DFT results

SnGa2Ca2 (Cmmm, no. 65) | r²SCAN | plasma frequency 5.69 eV | root-mean-square Fermi velocity 8.71 ×10⁵ m/s | ρ0λ product 14.0 ×10⁻¹⁶ Ω m² | smallest principal plasma frequency 3.73 eV | Drude plasma energy (maximum over directions) 7.34 eV | ρλ product along the best axis 9.24 ×10⁻¹⁶ Ω m²
Zn8MgCa3 (R3m, no. 160) | r²SCAN | plasma frequency 5.10 eV | root-mean-square Fermi velocity 6.88 ×10⁵ m/s | ρ0λ product 14.0 ×10⁻¹⁶ Ω m² | smallest principal plasma frequency 5.04 eV | Drude plasma energy (maximum over directions) 5.21 eV | ρλ product along the best axis 14.0 ×10⁻¹⁶ Ω m²
InAg3Mg2La3 (Amm2, no. 38) | r²SCAN | plasma frequency 2.95 eV | root-mean-square Fermi velocity 3.06 ×10⁵ m/s | ρ0λ product 18.5 ×10⁻¹⁶ Ω m² | smallest principal plasma frequency 2.35 eV | Drude plasma energy (maximum over directions) 3.87 eV | ρλ product along the best axis 11.4 ×10⁻¹⁶ Ω m²
Y6Ge2C (P2_1/c, no. 14) | r²SCAN | plasma frequency 1.28 eV | root-mean-square Fermi velocity 1.54 ×10⁵ m/s | ρ0λ product 56.0 ×10⁻¹⁶ Ω m² | smallest principal plasma frequency 1.12 eV | Drude plasma energy (maximum over directions) 1.38 eV | ρλ product along the best axis 49.0 ×10⁻¹⁶ Ω m²
Rh2Nb5Ta4 (C2/m, no. 12) | r²SCAN | plasma frequency 4.14 eV | root-mean-square Fermi velocity 4.39 ×10⁵ m/s | ρ0λ product 14.2 ×10⁻¹⁶ Ω m² | smallest principal plasma frequency 3.36 eV | Drude plasma energy (maximum over directions) 4.52 eV | ρλ product along the best axis 12.2 ×10⁻¹⁶ Ω m²
AlZn5 (Amm2, no. 38) | r²SCAN | plasma frequency 8.19 eV | root-mean-square Fermi velocity 12.3 ×10⁵ m/s | ρ0λ product 9.81 ×10⁻¹⁶ Ω m² | smallest principal plasma frequency 6.81 eV | Drude plasma energy (maximum over directions) 10.07 eV | ρλ product along the best axis 7.49 ×10⁻¹⁶ Ω m²
Sr3CaRh8 (R3m) | r²SCAN | plasma frequency 4.17 eV | root-mean-square Fermi velocity 4.08 ×10⁵ m/s | ρ0λ product 14.6 ×10⁻¹⁶ Ω m² | smallest principal plasma frequency 3.90 eV | Drude plasma energy (maximum over directions) 4.29 eV | ρλ product along the best axis 13.9 ×10⁻¹⁶ Ω m²
Bi5SnLa8 (I-4, no. 82) | r2SCAN+rVV10 | plasma frequency 1.31 eV | root-mean-square Fermi velocity 1.92 ×10⁵ m/s | ρ0λ product 59.8 ×10⁻¹⁶ Ω m² | smallest principal plasma frequency 1.28 eV | Drude plasma energy (maximum over directions) 1.33 eV | ρλ product along the best axis 58.9 ×10⁻¹⁶ Ω m²
Ga2Cu4Sc (R-3m, no. 166) | r²SCAN | plasma frequency 5.37 eV | root-mean-square Fermi velocity 5.59 ×10⁵ m/s | ρ0λ product 10.5 ×10⁻¹⁶ Ω m² | smallest principal plasma frequency 4.45 eV | Drude plasma energy (maximum over directions) 5.78 eV | ρλ product along the best axis 9.40 ×10⁻¹⁶ Ω m²
BiPd15Y4 (P4/mmm, no. 123) | r²SCAN | plasma frequency 3.37 eV | root-mean-square Fermi velocity 5.72 ×10⁵ m/s | ρ0λ product 26.6 ×10⁻¹⁶ Ω m² | smallest principal plasma frequency 2.86 eV | Drude plasma energy (maximum over directions) 3.60 eV | ρλ product along the best axis 23.2 ×10⁻¹⁶ Ω m²
SnPtSc2 (P2_1/m, no. 11) | r²SCAN | plasma frequency 1.41 eV | root-mean-square Fermi velocity 2.85 ×10⁵ m/s | ρ0λ product 75.1 ×10⁻¹⁶ Ω m² | smallest principal plasma frequency 1.23 eV | Drude plasma energy (maximum over directions) 1.62 eV | ρλ product along the best axis 63.1 ×10⁻¹⁶ Ω m²
Sn3Au2Y2 (Cmcm, no. 63) | r²SCAN | plasma frequency 2.95 eV | root-mean-square Fermi velocity 5.12 ×10⁵ m/s | ρ0λ product 30.8 ×10⁻¹⁶ Ω m² | smallest principal plasma frequency 2.38 eV | Drude plasma energy (maximum over directions) 3.21 eV | ρλ product along the best axis 25.9 ×10⁻¹⁶ Ω m²
FeMnV6 (I4/mmm, no. 139) | r²SCAN | plasma frequency 3.89 eV | root-mean-square Fermi velocity 3.30 ×10⁵ m/s | ρ0λ product 11.5 ×10⁻¹⁶ Ω m² | smallest principal plasma frequency 2.64 eV | Drude plasma energy (maximum over directions) 4.38 eV | ρλ product along the best axis 9.13 ×10⁻¹⁶ Ω m²
TiV3 (P4/nmm) | r²SCAN | plasma frequency 3.41 eV | root-mean-square Fermi velocity 2.35 ×10⁵ m/s | ρ0λ product 11.4 ×10⁻¹⁶ Ω m² | smallest principal plasma frequency 1.96 eV | Drude plasma energy (maximum over directions) 3.94 eV | ρλ product along the best axis 8.56 ×10⁻¹⁶ Ω m²
NbTi (Pmma, no. 51) | r²SCAN | plasma frequency 3.80 eV | root-mean-square Fermi velocity 2.62 ×10⁵ m/s | ρ0λ product 9.80 ×10⁻¹⁶ Ω m² | smallest principal plasma frequency 2.20 eV | Drude plasma energy (maximum over directions) 4.39 eV | ρλ product along the best axis 7.26 ×10⁻¹⁶ Ω m²
GaVZr (Pnma, no. 62) | r²SCAN | plasma frequency 1.67 eV | root-mean-square Fermi velocity 1.95 ×10⁵ m/s | ρ0λ product 37.7 ×10⁻¹⁶ Ω m² | smallest principal plasma frequency 1.60 eV | Drude plasma energy (maximum over directions) 1.79 eV | ρλ product along the best axis 34.2 ×10⁻¹⁶ Ω m²
Ni3Cu2 (R-3m) | r²SCAN | plasma frequency 5.40 eV | root-mean-square Fermi velocity 4.50 ×10⁵ m/s | ρ0λ product 8.11 ×10⁻¹⁶ Ω m² | smallest principal plasma frequency 4.17 eV | Drude plasma energy (maximum over directions) 5.92 eV | ρλ product along the best axis 6.65 ×10⁻¹⁶ Ω m²
Sr2RuCu3Ge4 (P-4m2) | r²SCAN | plasma frequency 4.13 eV | root-mean-square Fermi velocity 5.33 ×10⁵ m/s | ρ0λ product 17.1 ×10⁻¹⁶ Ω m² | smallest principal plasma frequency 1.59 eV | Drude plasma energy (maximum over directions) 4.93 eV | ρλ product along the best axis 12.1 ×10⁻¹⁶ Ω m²
Au2MgCa8 (C2/m, no. 12) | r²SCAN | plasma frequency 2.58 eV | root-mean-square Fermi velocity 3.56 ×10⁵ m/s | ρ0λ product 28.7 ×10⁻¹⁶ Ω m² | smallest principal plasma frequency 2.32 eV | Drude plasma energy (maximum over directions) 2.73 eV | ρλ product along the best axis 26.6 ×10⁻¹⁶ Ω m²
LaCaBa2S4 (P2/m, no. 10) | r2SCAN+rVV10 | plasma frequency 3.19 eV | root-mean-square Fermi velocity 6.53 ×10⁵ m/s | ρ0λ product 31.7 ×10⁻¹⁶ Ω m² | smallest principal plasma frequency 2.99 eV | Drude plasma energy (maximum over directions) 3.30 eV | ρλ product along the best axis 29.7 ×10⁻¹⁶ Ω m²
Rh2ScGe2 (I4/mmm, no. 139) | r²SCAN | plasma frequency 4.12 eV | root-mean-square Fermi velocity 4.65 ×10⁵ m/s | ρ0λ product 15.5 ×10⁻¹⁶ Ω m² | smallest principal plasma frequency 3.47 eV | Drude plasma energy (maximum over directions) 5.18 eV | ρλ product along the best axis 10.6 ×10⁻¹⁶ Ω m²
IrMgSc (P-62m, no. 189) | r²SCAN | plasma frequency 3.43 eV | root-mean-square Fermi velocity 4.38 ×10⁵ m/s | ρ0λ product 19.3 ×10⁻¹⁶ Ω m² | smallest principal plasma frequency 3.35 eV | Drude plasma energy (maximum over directions) 3.58 eV | ρλ product along the best axis 18.6 ×10⁻¹⁶ Ω m²
Co5Ga4Ge (P4/mmm) | r²SCAN | plasma frequency 4.30 eV | root-mean-square Fermi velocity 4.93 ×10⁵ m/s | ρ0λ product 13.8 ×10⁻¹⁶ Ω m² | smallest principal plasma frequency 2.80 eV | Drude plasma energy (maximum over directions) 4.88 eV | ρλ product along the best axis 10.7 ×10⁻¹⁶ Ω m²
Ca2Ag3GaAl4 (P-4m2) | r²SCAN | plasma frequency 5.66 eV | root-mean-square Fermi velocity 7.97 ×10⁵ m/s | ρ0λ product 12.5 ×10⁻¹⁶ Ω m² | smallest principal plasma frequency 4.81 eV | Drude plasma energy (maximum over directions) 6.04 eV | ρλ product along the best axis 10.8 ×10⁻¹⁶ Ω m²